Calculated properties

Ta diffusion along the Σ9 (114)[1-10] symmetric tilt grain boundary in bcc Mo by DFT (PBEsol) (remark: the same calculation in r2SCAN missed its lab check) => solute segregation energy from the preferred site in bulk molybdenum (negative for binding) -0.41 eV
bixbyite In2O3 (Ia-3), Ga on In's site next to a vacancy of In, on the In site with 6 O neighbours at a mean 2.18 Å and the In site with 6 O neighbours at a mean 2.19 Å, net spin 1 μB at charge -2 and 0 μB at charge -3, in a metastable form at charge -2 by r2SCAN meta-GGA (remark: one charge is never the lowest (negative U)) => configuration-coordinate difference ΔQ between the q = -2 and q = -3 equilibrium geometries 2.14 amu^½ Å, ΔR_max between charge states -2 and -3 0.14 angstrom